Simulation summary

At the r2SCAN+rVV10 level, Hf3Se3S2Te in P1 (remark: doubtful: it includes the strain energy of another functional's geometry) shows an energy of mixing from Hf3Se5Te and Hf3S5Te in the R3 structure of 0.184 meV/atom.